gas-phase dissociative electron attachment e⁻ + BiMe → Bi⁻ + CH3 by PBE0-D3(BJ)//ωB97X-D3(BJ) (remark: not checked against measurements) => minimum energy thermochemically required for the reaction at 0 K 0.69 eV
electron-impact ion-pair formation from gas-phase WH2Cl3 giving WHCl3⁺ and H⁻ by ωB97M-V//ωB97X-D3(BJ) (remark: not checked against measurements; a structure keeps a stray imaginary mode) => minimum energy thermochemically required for the reaction at 0 K 9.68 eV
gas-phase dissociative ionization e⁻ + AlMe(hfac) → Al(hfac)⁺ + CH3 + 2 e⁻, hfac: hexafluoroacetylacetonato by ωB97M-V//ωB97X-D3(BJ) (remark: not checked against measurements) => minimum energy thermochemically required for the reaction at 0 K 10.91 eV
the gas-phase ion-pair formation e⁻ + MoO(NH2) → Mo(NH2)⁺ + O⁻ + e⁻ by PBE0-D3(BJ)//ωB97X-D3(BJ) (remark: not checked against measurements) => minimum energy thermochemically required for the reaction at 0 K 11.72 eV
the gas-phase ion-pair formation e⁻ + TeCl → Te⁺ + Cl⁻ + e⁻ by CCSD(T)//ωB97X-D3(BJ) (remark: not checked against measurements) => minimum energy thermochemically required for the reaction at 0 K 7.89 eV
gas-phase dissociative ionization e⁻ + WO(NMe2)2 → W(NMe2)2 + O⁺ + 2 e⁻ by PBE0-D3(BJ)//ωB97X-D3(BJ) (remark: not checked against measurements; a ground state's spin is unsure) => minimum energy thermochemically required for the reaction at 0 K 21.65 eV
gas-phase dissociative electron attachment e⁻ + OiPr → iPr⁻ + O, parent molecule: isopropoxyl radical by ωB97M-V//ωB97X-D3(BJ) (remark: not checked against measurements) => minimum energy thermochemically required for the reaction at 0 K 4.26 eV
gas-phase ion-pair formation e⁻ + InH2Me → InH2⁺ + CH3⁻ + e⁻ by CCSD(T)//ωB97X-D3(BJ) (remark: not checked against measurements) => minimum energy thermochemically required for the reaction at 0 K 9.36 eV
the gas-phase dissociative electron attachment e⁻ + RuH(CO)3 → RuH(CO)2⁻ + CO by ωB97M-V//ωB97X-D3(BJ) (remark: not checked against measurements; unsure, as CCSD(T) disagrees) => minimum energy thermochemically required for the reaction at 0 K -0.02 eV
gas-phase ion-pair formation e⁻ + GeH3Me → GeH3⁺ + CH3⁻ + e⁻ by r²SCAN-D4//ωB97X-D3(BJ) (remark: not checked against measurements) => minimum energy thermochemically required for the reaction at 0 K 11.35 eV
the gas-phase dissociative ionization e⁻ + AlH(OH2) → AlH + H2O⁺ + 2 e⁻ by PBE0-D3(BJ)//ωB97X-D3(BJ) (remark: not checked against measurements; a structure keeps a stray imaginary mode) => minimum energy thermochemically required for the reaction at 0 K 12.81 eV
gas-phase dissociative ionization e⁻ + InMe2(NMe2) → InMe(NMe2) + CH3⁺ + 2 e⁻ by r²SCAN-D4//ωB97X-D3(BJ) (remark: not checked against measurements) => minimum energy thermochemically required for the reaction at 0 K 12.59 eV
process YBr2(g) + e⁻ → YBr(g) + Br⁺(g) + 2e⁻ by CCSD(T)//ωB97X-D3(BJ) (remark: not checked against measurements) => minimum energy thermochemically required for the reaction at 0 K 15.85 eV
the gas-phase ion-pair formation e⁻ + RuOCl2 → RuCl2⁺ + O⁻ + e⁻ by CCSD(T)//ωB97X-D3(BJ) (remark: not checked against measurements; some of this molecule's thresholds have a large triples correction; a ground state's spin is unsure; spin-contaminated) => minimum energy thermochemically required for the reaction at 0 K 12.76 eV
gas-phase dissociative ionization e⁻ + InMe(OH)2 → In(OH)2⁺ + CH3 + 2 e⁻ by B2GP-PLYP-D3(BJ)//ωB97X-D3(BJ) (remark: not checked against measurements) => minimum energy thermochemically required for the reaction at 0 K 10.31 eV
process ScH3(g) + e⁻ → ScH2(g) + H⁺(g) + 2e⁻ by B2GP-PLYP-D3(BJ)//ωB97X-D3(BJ) (remark: not checked against measurements) => minimum energy thermochemically required for the reaction at 0 K 16.52 eV
gas-phase ion-pair formation e⁻ + ZnEt2(NMe3) → ZnEt(NMe3)⁺ + C2H5⁻ + e⁻ by B2GP-PLYP-D3(BJ)//ωB97X-D3(BJ) (remark: not checked against measurements) => minimum energy thermochemically required for the reaction at 0 K 7.74 eV
gas-phase dissociative ionization e⁻ + Ta(NtBu)(OH) → Ta(OH) + NtBu⁺ (rearranged) + 2 e⁻ by r²SCAN-D4//ωB97X-D3(BJ) (remark: not checked against measurements) => minimum energy thermochemically required for the reaction at 0 K 12.13 eV
the gas-phase dissociative electron attachment e⁻ + GeCl2(PH3) → GeCl(PH3) + Cl⁻ by r²SCAN-D4//ωB97X-D3(BJ) (remark: not checked against measurements) => minimum energy thermochemically required for the reaction at 0 K 0.30 eV
gas-phase dissociative electron attachment e⁻ + SiCl3(NMe2) → SiCl2(NMe2)⁻ + Cl by ωB97M-V//ωB97X-D3(BJ) (remark: not checked against measurements) => minimum energy thermochemically required for the reaction at 0 K 2.42 eV
gas-phase dissociative electron attachment e⁻ + Pd(PMe3) → Pd⁻ + PMe3 by CCSD(T)//ωB97X-D3(BJ) (remark: not checked against measurements) => minimum energy thermochemically required for the reaction at 0 K 1.62 eV
gas-phase dissociative ionization e⁻ + SiMe2(CF3) → SiMe2 + CF3⁺ + 2 e⁻ by B2GP-PLYP-D3(BJ)//ωB97X-D3(BJ) (remark: not checked against measurements) => minimum energy thermochemically required for the reaction at 0 K 11.77 eV
gas-phase dissociative ionization e⁻ + ZnEt(NHMe) → ZnEt⁺ + NHMe + 2 e⁻ by r²SCAN-D4//ωB97X-D3(BJ) (remark: not checked against measurements) => minimum energy thermochemically required for the reaction at 0 K 10.05 eV
electron-impact ion-pair formation from gas-phase ZrF2(NH2) giving ZrF(NH2)⁺ and F⁻ by CCSD(T)//ωB97X-D3(BJ) (remark: not checked against measurements) => minimum energy thermochemically required for the reaction at 0 K 10.23 eV